Calculated properties

compound	space group	system	functional	result
SrZnGa	Imm2	neutral Sr vacancy (16-fold site), 24-atom cell	DFT-r2SCAN	electronic DOS in a window of about ±0.4 eV centered on the Fermi energy 0.379 states/eV per atom
Mg3Y3CuGe2	P-62m, no. 189	neutral Va_Y, 27-atom cell	DFT-PBEsol	electronic DOS in a window of about ±0.4 eV centered on the Fermi energy 0.386 states/eV per atom
Ta4MoSi3C8	P3m1, no. 156	Ge_C (site 4 of 8), 1 in 24	DFT (LDA)	electronic DOS in a window of about ±0.4 eV centered on the Fermi energy 0.383 states/eV per atom
Sc9ZrAl2	P4/mmm	neutral Zr-on-Sc antisite (site 3 of 4), 24-atom cell	rSCAN	electronic DOS in a window of about ±0.4 eV centered on the Fermi energy 1.219 states/eV per atom
IrSn	P-3m1	Si substituting for Sn, 1 in 18	DFT-PBEsol	electronic DOS in a window of about ±0.4 eV centered on the Fermi energy 0.403 states/eV per atom
MgMnSi	P4/nmm, no. 129	neutral Va_Si, 24-atom cell	DFT-HSE06	electronic DOS in a window of about ±0.4 eV centered on the Fermi energy 0.328 states/eV per atom; spin polarization P close to the Fermi level 8.74 %; net μ_spin per cell 26.43 μB; maximum atom-resolved spin moment 3.576 μB
CaIr2RhAl4	R-3m, no. 166	-	DFT-PBEsol	electronic DOS in a window of about ±0.4 eV centered on the Fermi energy 0.293 states/eV per atom
ZrNi2Si2	I4/mmm, no. 139	Ru_Si, 1 in 10	DFT-PBEsol	electronic DOS in a window of about ±0.4 eV centered on the Fermi energy 0.610 states/eV per atom
Pt2Si	P31m, no. 157	Sn_Pt (11-fold site), 1 in 18	optB86b-vdW	electronic DOS in a window of about ±0.4 eV centered on the Fermi energy 0.248 states/eV per atom
Ti4Mn2Rh4Au2AlGa3	Fmm2	-	DFT-r2SCAN	electronic DOS in a window of about ±0.4 eV centered on the Fermi energy 0.391 states/eV per atom; mixing enthalpy with respect to P-4m2 Ti2MnRh2AuGa2 and P-4m2 Ti2MnRh2AuAl2 -0.498 meV/atom
CuHf2Bi3	P-4m2, no. 115	As_Bi (8-fold site), 1 in 12	DFT-PBEsol	electronic DOS in a window of about ±0.4 eV centered on the Fermi energy 0.579 states/eV per atom
In2Ag4BiSb	Amm2, no. 38	-	optB88-vdW	electronic DOS in a window of about ±0.4 eV centered on the Fermi energy 0.366 states/eV per atom